Simulation summary

With r²SCAN shifted to the HSE06 gap, we obtain for Ba2BeH6 in P-3m1 a refractive index for 589 nm light polarised normal to the c axis of 2.35 and a nc(589 nm) of 2.28.